substitutional Ag at the Ni site of the Σ5 (310)[001] symmetric tilt grain boundary in CsCl-type NiAl, Ni-site substitution at the loosest site, GB area per solute 0.78 nm² | r²SCAN (remark: not checked against measurements) | E_seg relative to a substitutional site in bulk NiAl (negative if bound) -0.82 eV